Simulation summary

With r²SCAN+rVV10, we obtain for ZnGeSb2 (space group P21/c) an E$_f$ of 0.12 eV per atom.
Calculations on SrSnO (space group P4/nmm, no. 129) with r2SCAN yield an E$_f$ of -1.81 eV per atom.
Calculations on AlHfBO5 (space group P21/c) with r2SCAN yield an E$_f$ of -3.22 eV per atom.
With r2SCAN, we obtain for AlMo$_3$N$_5$ (space group P$\bar{3}$1m, no. 162) an E$_f$ of -0.70 eV per atom.
Calculations on MnScInAlO$_6$ (space group P31m, no. 157) with r2SCAN yield an E$_f$ of -2.76 eV per atom.
Calculations on RhOCl (space group P6$_3$mc, no. 186) with r2SCAN yield an E$_f$ of -0.60 eV per atom.
With r²SCAN+U+rVV10, we obtain for TiSbO$_2$ (space group Cmc2$_1$, no. 36) an E$_f$ of -2.42 eV per atom.
With r²SCAN+U, we obtain for MgV$_3$Si$_2$O$_8$ (space group R$\bar{3}$m, no. 166) an E$_f$ of -2.73 eV per atom.